When NiCpN adsorbed on Al-terminated NiAl(100) is calculated with RPBE//rev-vdW-DF2 (remark: the same calculation in rev-vdW-DF2 missed its lab check), the formation energy ΔE_f with respect to solid nickel and gaseous CH₄, NH₃ and H₂ is 6.01 eV. When the band of the symmetric Si-C stretch of CH3 bonded to Ru and Si (one mode per cell) at the reacting site before the step Cl* + SiMe3* → SiMe3Cl (earlier: SiMe3Cl dissociates at its bond to Cl) on pristine Ru(0001) (1.0 nm² cell) is calculated with r²SCAN+rVV10 (remark: such values missed their lab check in r2SCAN+rVV10), the harmonic vibrational frequency is 577 cm-1 and the harmonic frequency with H replaced by D is 539 cm-1.